DFT results

cubic AlO$_{6}$Sr$_{2}$Zr (Fm-3m, No. 225) / DFT-r2SCAN / elastic constant (C11) 299 GPa / elastic constant (C12) 98.0 GPa / elastic constant (C44) 82.9 GPa